r²SCAN with spin–orbit coupling run on NiAs-type BiPt (remark: not checked against measurements) finished: S_F, summed over both spins = 28.1 Å⁻², Fermi velocity averaged over the Fermi surface = 9.16 ×10⁵ m/s, g(E_F), electronic density of states per atom at the Fermi level = 0.455 states/(eV atom)